compound  symmetry  method  density of states within about 0.2 eV of the Fermi level [states/eV per atom]  spin polarisation near the Fermi level [%]  largest spin moment on one atom [μB]
CrMoPt6  P-6m2  LDA  1.235  28.71  2.604